First-principles data

1. Au<sub>2</sub>HgGeTe<sub>2</sub>S<sub>2</sub> in #5: PET-OMAD-S+D3(BJ) (machine-learned potential) formation energy per atom -0.02 eV per atom